a-Al2O3–CrTi interface; r²SCAN (remark: a learned potential made the glass); work function of the parted electrode: 3.57 eV; unrelaxed work of separation: 3.88 J/m²
Fe on amorphous HfO2; r²SCAN (remark: a learned potential made the glass); work function of the parted electrode: 4.03 eV; unrelaxed work of separation: 2.40 J/m²